Simulation summary

We ran r2SCAN+U on Mn2Ti3SnO12 [P21] and found that its density is 5.13 g/cm³ and its energy above competing phases is 36 meV/atom.

When tetragonal GaHg2CuTe4 [I-42m, no. 121] is calculated with hybrid DFT (HSE06), the theoretical band gap is 0.59 eV.

We ran DFT (r2SCAN) on the (21-34) rhombohedral Ni2Zr2Sc surface [R-3, no. 148] (spin polarization neglected) and found that its surface energy is 1.66 J/m2.

We ran DFT (r2SCAN) on the (0001) surface of MgSnTaS6 [P312] and found that its surface energy is 0.03 J/m2.

When monoclinic GaPd2Ge [P2_1, no. 4] is calculated with DFT (r2SCAN), the bulk modulus is 134 GPa.

We ran r2SCAN, with faces that a learned potential relaxed and DFT didn't on Cs2Mg2PtTiSb2O12 [P-1] and found that its formation energy of a 5 nm particle, from slabs that a learned potential relaxed and DFT didn't is -1.944 eV per atom.

We ran DFT (r2SCAN) on monoclinic Nb8TiC6As4 [P2/m, no. 10] and found that its volume is 14.0 Å³/atom.

When SrCaSiO4 [P21/c] is calculated with r2SCAN+rVV10, the formation energy is -3.36 eV/atom.

When the (111) surface of VW [Fd-3m] is calculated with DFT (r2SCAN), the work function is 3.91 eV.

When triclinic B4As4S7 [P-1, no. 2] is calculated with r2SCAN+D4, the net magnetic moment is 0.00 μB/atom.

We ran DD-r2SCANH with spin-orbit coupling on monoclinic GaNa2IO6 [P2_1/c, no. 14] and found that its excess of the least direct gap over the band gap by DD-r2SCANH is 0.00 eV.

When the (203) tetragonal Pt2PdCo surface [P4/mmm, no. 123] is calculated with DFT (r2SCAN), the work function is 5.10 eV.

When monoclinic Ta3IrLa2O12 [P2_1, no. 4] is calculated with r2SCANh, the net magnetic moment is 0.00 μB/atom.

We ran hybrid DFT (HSE06) on NaMgCd3InO6 [C2] and found that its theoretical band gap is 2.23 eV.

When La2N3H3 [Fddd] is calculated with DFT (r2SCAN), the formation energy is -0.99 eV/atom.

We ran r2SCAN+rVV10 on monoclinic Ir2SnTe2S [P2_1/c, no. 14] and found that its net magnetic moment is 0.00 μB/atom.

We ran hybrid DFT (HSE06) on monoclinic ZnCdMg4Te2Se4 [P2_1, no. 4] and found that its theoretical least direct gap is 2.19 eV and its theoretical band gap with spin-orbit coupling is 2.09 eV.

We ran DFT (r2SCAN) on monoclinic Ni2Lu3 [C2/m, no. 12] and found that its theoretical band gap is 0.00 eV.

We ran r2SCAN+D4 on rhombohedral Bi4Ge2Te5 [R-3m, no. 166] and found that its density is 7.63 g/cm³, its energy above competing phases is 87 meV/atom and its states at Fermi level is 0.02 per eV per atom.

When monoclinic VSbO5 [C2/c, no. 15] is calculated with r2SCAN+U, the density is 4.16 g/cm³ and the energy above competing phases is -34 meV/atom.

We ran DFT (r2SCAN) on hexagonal InVTiC [P6_3mc, no. 186] and found that its volume is 14.1 Å³/atom.

When the (001) orthorhombic Pt2CsTe3 surface [Pmmn, no. 59] is calculated with r2SCAN+rVV10, the surface energy is 0.31 J/m2.

When orthorhombic AlRu6Ti3Si2 [Fddd, no. 70] is calculated with DFT (r2SCAN), the net magnetic moment is 0.00 μB/atom.

We ran DFT (r2SCAN) on Sr2Zr7O16 [R-3] and found that its density is 5.57 g/cm³, its energy above competing phases is -5 meV/atom and its cohesive energy is 7.23 eV/atom.